We ran PW91 on Al1 B1 P2 (#156) and found that its calculated lowest direct band-gap energy E_dir is 1.260 eV.
When Cd1 Mg3 S2 Se2 (#35) (+0.75% biaxial strain in the (001) plane) is calculated with DFT-PBE, the calculated lowest direct band-gap energy E_dir is 2.226 eV.
When rock salt PbSe (#225) is calculated with DFT-r2SCAN, the calculated lowest direct band-gap energy E_dir is 0.672 eV. As measured, it has a smallest direct gap of 0.29 eV (rocksalt, 300 K, direct).
We ran HSE06@PBE on As1 F4 Na1 (#166) and found that its calculated lowest direct band-gap energy E_dir is 5.431 eV.